Calculations on Ir on Si's site in diamond cubic Si [Fd-3m] (charge -1) with r²SCAN (remark: rough, as its electronic state depends on the k-points) yield an off-center displacement of Ir of 0.21 Å.